Formula; Functional; Remark; Result
one HF molecule on free-standing monolayer h-BN with a 13-atom hole (the three rings about one B) whose 9 rim atoms each carry one H; RPBE-D3(0) on r2SCAN+rVV10 geometries; "r2SCAN+rVV10 missed its lab check on the few such cases measured; partly strain, at r2SCAN+rVV10's lattice constant; only a gas that has settled in a well meets a barrier"; permeation TS energy (gas-phase reference) -0.239 eV
single Cl2 molecule on free-standing graphene with a 6-atom ring vacancy; r2SCAN+rVV10; "r2SCAN+rVV10 missed its lab check on the few such cases measured; one such state, which may not be the lowest"; ΔE_diss for dissociative adsorption, negative if exothermic from the free gas -5.20 eV
one Ar atom on free-standing graphene with a divacancy; r2SCAN+rVV10; "r2SCAN+rVV10 missed its lab check on the few such cases measured; bonds of the sheet break open; the top is a crossing of two spin states, not a saddle; the spin crossing may be too high"; "permeation TS energy (gas-phase reference) 7.22 eV; permeation barrier height E(TS) − E(physisorbed) 7.33 eV"